Calculated properties

1. Ba3Al2N4 (Pnna): r2SCAN meta-GGA elastic shear modulus 35 GPa, elastic modulus 92 GPa
2. B1 YN: r2SCAN meta-GGA elastic shear modulus 129 GPa, elastic modulus 308 GPa
3. InGa2AlO6 (#2): r2SCAN meta-GGA elastic shear modulus 75 GPa, elastic modulus 196 GPa
4. Na3VO4 (#31): r2SCAN meta-GGA elastic shear modulus 17 GPa, elastic modulus 47 GPa
5. sulvanite Cu3VS4 (#215): r2SCAN meta-GGA elastic shear modulus 28 GPa, elastic modulus 70 GPa
6. K2NaCl3 (P-3m1): r2SCAN meta-GGA elastic shear modulus 12 GPa, elastic modulus 29 GPa
7. Ru2Si (Pnma): r2SCAN meta-GGA elastic shear modulus 111 GPa, elastic modulus 294 GPa
8. P4S9 (#14): r2SCAN+rVV10 elastic shear modulus 4 GPa, elastic modulus 11 GPa
9. Sr3Cr2O7 (I4/mmm): r2SCAN+U elastic shear modulus 89 GPa, elastic modulus 223 GPa
10. CaCu2O4 (I41/a): r2SCAN meta-GGA elastic shear modulus 60 GPa, elastic modulus 156 GPa
11. MoSi2-type Ti2Zn: r2SCAN meta-GGA elastic shear modulus 60 GPa, elastic modulus 154 GPa
12. alpha-SrCN2 (#62): r2SCAN+rVV10 elastic shear modulus 16 GPa, elastic modulus 44 GPa
13. Te2O5 (#4): r2SCAN+rVV10 elastic shear modulus 46 GPa, elastic modulus 109 GPa
14. Mg4TeSe3 (#121): r2SCAN+rVV10 elastic shear modulus 16 GPa, elastic modulus 43 GPa
15. SrNb2O6 (#15): r2SCAN meta-GGA elastic shear modulus 55 GPa, elastic modulus 141 GPa
16. MnCoP2 (Pmc21): r2SCAN meta-GGA elastic shear modulus 127 GPa, elastic modulus 303 GPa
17. KAgSe (#129): r2SCAN+rVV10 elastic shear modulus 15 GPa, elastic modulus 40 GPa
18. H6SiC3ONF5 (#62): r2SCAN meta-GGA elastic shear modulus 2 GPa, elastic modulus 5 GPa
19. Sc12Co6Ga (#204): r2SCAN meta-GGA elastic shear modulus 41 GPa, elastic modulus 104 GPa
20. MnFeGa (#194): r2SCAN meta-GGA elastic shear modulus 80 GPa, elastic modulus 203 GPa
21. Rb2NaAlO3 (#2): r2SCAN+rVV10 elastic shear modulus 15 GPa, elastic modulus 41 GPa
22. antiperovskite Sc3InN (#221): r2SCAN meta-GGA elastic shear modulus 89 GPa, elastic modulus 212 GPa
23. CuMnGaS3 (#8): r2SCAN meta-GGA elastic shear modulus 28 GPa, elastic modulus 75 GPa
24. Na2CuP (#63): r2SCAN+rVV10 elastic shear modulus 24 GPa, elastic modulus 60 GPa